## Sr2HfSnO6 [P4/m], +1.6% uniaxial strain along [100], other dimensions held
PBE results
directional harmonic mean hole mass ⟨1/mh*⟩⁻¹: 1.205 m_e
strain energy: 2.486 meV/atom
σ_uniaxial (tensile > 0): 3.760 GPa

## hexagonal ZrMoS₄ [P6̄m2, No. 187], fixed ZrMoSe₄ cell
r2SCAN results
remark: doubtful
near-Fermi-level density of states (DOS, window half-width ≈ 0.2 eV): 0.198 states/eV per atom

## hexagonal Pd₄GeV [P6̄m2, No. 187]
PBEsol results
cell volume per atom: 14.5 Å³/atom

## rock-salt magnesium monoxide, -1.5% axial strain in the [111] direction
PET-MAD-S 1.6 (machine-learned potential) results
strain energy: 2.263 meV/atom
σ_uniaxial (tensile > 0): -5.285 GPa

## hexagonal Ca₃Ag₃AsP₂ [P6̄2m, No. 189], P6̄2m ordering, 44% unlike pairs
PBEsol results
formation energy per atom: -0.81 eV atom⁻¹

## trigonal zinc silicon nitride [P3m1, No. 156]
PBE results
a: 3.070 Å
unit-cell parameter c: 5.266 Å
D_calc: 4.693 g/cc
average nearest-neighbor distance: 1.791 Å

## tetragonal Zn₃S₂Se [I4̄m2, No. 119], -1.5% equibiaxial strain in (001)
r2SCAN results
average electron effective mass: 0.17 m_e

## cubic manganese gallium nitride [Pm3̄m, No. 221]
PBEsol results
near-Fermi-level density of states (DOS, window half-width ≈ 0.2 eV): 0.657 states/eV per atom
spin polarisation near the Fermi level: -27.64 %
largest on-site spin moment: 0.837 μ_B
observed: ordered moment 2.34 μB (cubic, for Mn, 4.2 K)

## trigonal AlBN₂ [P3̄m1, No. 164]
HSE06@PBE results
calculated minimum direct band gap: 3.590 eV

## hexagonal NbSSe [P6̄m2, No. 187], P6̄m2 ordering, 5% unlike pairs
PET-OMat-S (machine-learned potential) results
remark: doubtful: it includes the strain energy of another functional's geometry
ΔE relative to the P3m1 configuration: 0.744 meV/atom

## rhombohedral InLiH₂F₂ [R3m, No. 160], under an applied pressure of 8 GPa
PBEsol results
calculated minimum direct band gap: 2.744 eV

## monoclinic Sn₃GeSe₈ [P2/m, No. 10]
LDA results
cell volume per atom: 23.7 Å³/atom

## tetragonal Pb₄SnSe₅ [I4/mmm, No. 139], -0.8% axial strain in the [001] direction
PBE results
cell volume per atom: 29.4 Å³/atom

## rhombohedral Li₂Zn [R3m, No. 160], fixed Li₂Ag cell
rev-vdW-DF2 results
calculated bandgap energy: 0.00 eV

## rhombohedral TiNb₃Ru₈Al₄ [R3̄m, No. 166], +2.4% biaxial strain parallel to (0001), zero out-of-plane strain
PET-OMat-S (machine-learned potential) results
strain energy: 24.98 meV/atom
mean biaxial stress (tension positive): 10.74 GPa

## trigonal InGaPSb [P3m1, No. 156]
LDA results
formation energy per atom: -0.11 eV atom⁻¹